DFT results

Crystal & Case & Method & Remark & Mean Br-Sn ICOHP (added Br bonded to 1 Sn) [eV] & Mean Br-Sn bond order ICOBI (added Br bonded to 1 Sn) \\
\hline
initially bare (110)-oriented rutile SnO2 after a surface uptake of 1.6 × 10¹⁴ HBr/cm² & in-plane supercell area: 1.29 nm2 & r²SCAN+rVV10 & from a provisional projection; sensitive to the slab's thickness & -4.71 & 0.70 \\